Calculated properties

At the DFT (r2SCAN) level, Sr4CaSi2 (Pbam, #55) shows a mass per unit volume of 3.01 g/cc, an energy relative to competing phases of 139 meV atom⁻¹, a cohesive energy per atom of 2.95 eV/atom and a N(EF) of 0.28 per eV per atom.
According to HSEsol, Tl2Nb3Br9 (C2/m, #12) has a net magnetic moment μ of 0.00 μB/atom.
According to r2SCAN+rVV10, Ba2SiAs4 (I-42d, #122) has a shear modulus of 27 GPa and an elastic modulus (E) of 67 GPa.
According to r2SCAN+rVV10, Mg10MnBi6Te2 (P3m1, #156) has a V/N of 29.6 Å³ per atom.
At the PBEsol+DMFT at 600 K level, MgNiO(BO3) (P2_1/c, #14) shows a magnetic-ion contribution to the states at the poorer edge of that gap of 46 %.
According to DFT (r2SCAN), a (10-14)-oriented ZrTi3CrMn3Fe4 surface (R3m, #160) has a γ_surf of 2.46 J m⁻².
At the DFT (r2SCAN) level, Ag3AlGe2 (Pmma, #51) shows a formation enthalpy of 0.01 eV/atom.
According to AFQMC on cohesion (with the RPA's size correction), Be2SiON2 (Cmc2_1, #36) has an AFQMC cohesive energy of 5.98 eV/atom and a correlation fraction of the cohesive energy (E_coh^corr/E_coh) of 30 %.
At the DFT (r2SCAN) level, Na2Ti5Se8 (C2/m, #12) shows a shear modulus of 37 GPa and an elastic modulus (E) of 92 GPa.
According to PBEsol+DMFT at 600 K with a fixed double counting, paramagnetic, HfTaMoFe6 (I4_1md, #109) (double counting: fixed, bands: pbesol, kelvin: 600) has a theoretical paramagnetic-phase band gap from dynamical mean-field theory of 0.0 eV, a m*/m_band (DMFT) of 2.21, a γ_DMFT per f.u. of 92.9 mJ/(mol K²), a largest screened local moment along one axis from paramagnetic DMFT of 1.00 μ_B and a max. local √⟨m_z²⟩ (DMFT) of 2.05 μ_B.
According to DFT (r2SCAN), PtAu2O5 (P21/c) has a V/N of 13.0 Å³ per atom.
According to rev-vdW-DF2, Cs2Sn2Se3 (P213) has a formation enthalpy of -0.81 eV/atom.
According to DFT (r2SCAN), MgZnGeO3 (P-1, #2) has a theoretical energy gap of 2.56 eV.
At the DFT (r2SCAN) level, HfFe11Co4Be32 (F-43m, #216) shows a V/N of 8.9 Å³ per atom.
According to DFT (r2SCAN), Nb3Mn6GaGe2 (Immm, #71) has a formation enthalpy of -0.16 eV/atom.
According to DFT (r2SCAN), Nb5Co3 (P4/mmm, #123) has a V/N of 15.5 Å³ per atom.